Calculated properties

Calculations on Y2ZnIn (#123) (+1.2% uniaxial strain parallel to [001]) with PBEsol+SOC yield a density of states within about 0.2 eV of the Fermi energy of 0.751 states/eV per atom and an average Fermi velocity of 3.144 10⁵ m/s.
Calculations on Y2PtAu (#38) (at the lattice parameters of Y2PtCu) with r2SCAN meta-GGA yield a density of states within about 0.2 eV of the Fermi energy of 0.569 states/eV per atom, an average Fermi velocity of 4.801 10⁵ m/s, a free-carrier plasma energy averaged over all directions of 4.376 eV and an orientation-averaged ρλ product of 15.41 10⁻¹⁶ Ω m².
With HSE06 hybrid DFT, we obtain for Ba2ErPO6 (Fm-3m) (remark: doubtful: the run may have ended in a false, metastable or unconverged electronic or spin state) a density of states within about 0.2 eV of the Fermi energy of 0.715 states/eV per atom and a spin polarisation near the Fermi level of -100 %.
With r2SCAN meta-GGA, we obtain for AgPdAl2 (Fm-3m) a density of states within about 0.2 eV of the Fermi energy of 0.193 states/eV per atom, a free-carrier plasma energy averaged over all directions of 7.704 eV and an orientation-averaged ρλ product of 10.83 10⁻¹⁶ Ω m².
With HSE12s+SOC, we obtain for Hf3S (#167) (at the lattice parameters of Ti3S) a density of states within about 0.2 eV of the Fermi energy of 0.335 states/eV per atom.
With r2SCAN+SOC, we obtain for CaLa2PtAl3Ge2 (#38) a density of states within about 0.2 eV of the Fermi energy of 0.422 states/eV per atom.
With DFT-LDA, we obtain for ordered Mg0.25Hg0.75O (#47) a density of states within about 0.2 eV of the Fermi energy of 0.194 states/eV per atom.
With HSE06 hybrid DFT, we obtain for Ge2Si7C (#160) a density of states within about 0.2 eV of the Fermi energy of 0.026 states/eV per atom.
With r2SCAN meta-GGA, we obtain for MoNi5 (#189) a density of states within about 0.2 eV of the Fermi energy of 1.114 states/eV per atom.
Calculations on ZrNiCuAl (#187) with DFT (PBEsol) yield a density of states within about 0.2 eV of the Fermi energy of 0.624 states/eV per atom, a shear modulus (VRH average) of 70.06 GPa, a modulus of elasticity (Hill average) of 182.0 GPa, a single-crystal elastic constant C11 of 257.7 GPa, a single-crystal elastic constant C12 of 105.2 GPa and a single-crystal elastic constant C13 of 94.43 GPa.
Calculations on PtBiTe (#31) with DFT (PBEsol) yield a density of states within about 0.2 eV of the Fermi energy of 0.519 states/eV per atom.
With TM, we obtain for YNiP2 (I-4m2) a density of states within about 0.2 eV of the Fermi energy of 0.317 states/eV per atom and an average Fermi velocity of 6.036 10⁵ m/s.